r2SCAN+D3(BJ) gives a neutral Si-on-W antisite (site 2 of 3) in WSiC2 (P3m1) (48-atom cell, from the pure elements) an E_f of -0.89 eV.
PET-OMat-S (machine-learned potential) predicts that the neutral zinc self-interstitial in sphalerite ZnSe (32-atom host supercell, Se-rich regime) has an E_f of 4.04 eV.
SevenNet-l3i5+D3(BJ) (machine-learned potential) gives a neutral vacancy on the hydrogen sublattice in HAlO2 (Cmc21, #36) ((010) biaxial strain ε = +0.8%, 32-atom cell, relative to the pure elements) an E_f of 2.71 eV.
r2SCAN predicts that neutral interstitial carbon in Ta3B2 (P4/mbm, #127) (30-atom host supercell, B-rich regime) (remark: doubtful: it includes the strain energy of another functional's geometry) has an E_f of 1.71 eV.
PBE gives neutral germanium on the palladium site in Pt3PdGe2Si2 (Pm, #6) (32-atom supercell, referenced to the pure elements) (remark: doubtful: it includes the strain energy of another functional's geometry) an E_f of 2.93 eV.
PBE gives a neutral vacancy on the germanium sublattice (site 3 of 4) in SnSi3Ge4 (R3m, #160) (32-atom supercell, referenced to the pure elements) an E_f of 1.39 eV.
PET-OMat-S (machine-learned potential) predicts that a neutral vacancy on the silicon sublattice in A15 Mo3Si (32-atom host supercell, Si-rich regime) has an E_f of 3.52 eV.
PET-OMat-S (machine-learned potential) predicts that neutral nickel on the antimony site in half-Heusler ScNiSb (24-atom supercell, referenced to the pure elements) has an E_f of 3.25 eV.
PBE predicts that neutral rhodium on the zinc site in Y2RhZn (P4/mmm, #123) (32-atom supercell, referenced to the pure elements) has an E_f of -0.93 eV.
SevenNet-l3i5+D3(BJ) (machine-learned potential) gives a neutral vacancy on the cesium sublattice in CsGaS2-mC16 (32-atom supercell, referenced to the pure elements) an E_f of 2.91 eV.
PBE+D3(BJ) gives a neutral vacancy on the nitrogen sublattice (site 2 of 8) in SiGe5N8 (Pm, #6) (28-atom supercell, referenced to the pure elements) (remark: doubtful: it includes the strain energy of another functional's geometry) an E_f of 2.53 eV.
PET-OMAD-S (machine-learned potential) predicts that a neutral vacancy on the gallium sublattice (site 1 of 3) in Ga3Al2P5 (Cm, #8) (30-atom supercell, referenced to the pure elements) has an E_f of 4.36 eV.
rVV10 gives a neutral Cr-on-S antisite (next to 3 Cr) in MoCrS4 (P-6m2) (24-atom cell, from the pure elements) (remark: doubtful) an E_f of 3.48 eV.
PBEsol gives a neutral vacancy on the gallium sublattice (site 3 of 4) in Ga4Al3As7 (Cm, #8) (42-atom supercell, referenced to the pure elements) an E_f of 3.32 eV.
PET-OMat-S (machine-learned potential) predicts that a neutral S vacancy (site 2 of 2) in Cd3SSe2 (Cm) (24-atom cell, from the pure elements) has an E_f of 2.63 eV.
PBE gives a neutral vacancy on the tin sublattice in Al3Sn (I4/mmm, #139) (32-atom host supercell, Al-rich regime) (remark: doubtful: it includes the strain energy of another functional's geometry) an E_f of 0.13 eV.
MS2 gives the neutral rhodium self-interstitial in Al2Rh (P4/mmm, #123) (24-atom host supercell, Al-rich regime) (remark: doubtful: it includes the strain energy of another functional's geometry) an E_f of -0.35 eV.
PBEsol predicts that neutral tellurium on the zinc site (site 2 of 5) in CdZn5Se5Te (Cm, #8) (36-atom supercell, referenced to the pure elements) has an E_f of 3.08 eV.
PET-OMat-S (machine-learned potential) predicts that a neutral vacancy on the cobalt sublattice in Co3NiSi8 (Pm-3m, #221) (24-atom supercell, referenced to the pure elements) has an E_f of 2.81 eV.
MACE-MPA-0 (machine-learned potential) gives a neutral vacancy on the thallium sublattice in B2 CaTl (32-atom host supercell, Tl-rich regime) an E_f of 1.11 eV.
optB88-vdW predicts that a neutral vacancy on the lithium sublattice in inverse perovskite LiSrH3 (Pm-3m, #221) (40-atom supercell, referenced to the pure elements) (remark: doubtful: it includes the strain energy of another functional's geometry) has an E_f of 3.21 eV.
r2SCAN predicts that a neutral N vacancy in Hf4C3N (Pm-3m) (32-atom cell, from the pure elements) has an E_f of 4.44 eV.
rev-vdW-DF2 predicts that a neutral O vacancy in α-PbO (P4/nmm) (32-atom cell, Pb-rich) (remark: doubtful) has an E_f of 1.17 eV.
PBE predicts that a neutral vacancy on the germanium sublattice (site 2 of 2) in HfZrGe2O8 (I-4, #82) (24-atom supercell, referenced to the pure elements) has an E_f of 10.46 eV.
PBEsol predicts that neutral iron on the indium site in InFe3O6 (R3, #146) (40-atom supercell, referenced to the pure elements) has an E_f of 0.76 eV.
PBE+D3 gives a neutral vacancy on the carbon sublattice (next to 2 C and 2 Si) in C3Si (P-4m2, #115) ((001) biaxial strain ε = +1%, 32-atom cell, Si-rich limit) (remark: doubtful: it includes the strain energy of another functional's geometry) an E_f of 1.90 eV.
PBE gives neutral arsenic on the tantalum site in TaNbAsP (Imm2, #44) (36-atom supercell, referenced to the pure elements) (remark: doubtful: it includes the strain energy of another functional's geometry) an E_f of 4.15 eV.
SevenNet-l3i5 (machine-learned potential) predicts that a neutral vacancy on the carbon sublattice (site 1 of 6) in C3Si2 (R3m, #160) (40-atom host supercell, Si-rich regime) has an E_f of 2.67 eV.
MACE-MPA-0 (machine-learned potential) gives a neutral O vacancy in InLiO (P4/mmm) (under -1.5% of biaxial strain in the (001) plane (on the ordered crystal's own axes), 24-atom cell, from the pure elements) an E_f of 2.16 eV.
PBEsol predicts that a neutral Ga vacancy in InGaZnO4 (R3m) (28-atom cell, from the pure elements) has an E_f of 8.60 eV.
r2SCAN predicts that a neutral vacancy on the tantalum sublattice (site 2 of 2) in TiTa2NbC4 (R3m, #160) (32-atom supercell, referenced to the pure elements) has an E_f of 4.20 eV.
LDA predicts that a neutral vacancy on the magnesium sublattice (site 1 of 3) in MgZnO2 (Cm, #8) (24-atom supercell, referenced to the pure elements) has an E_f of 8.89 eV.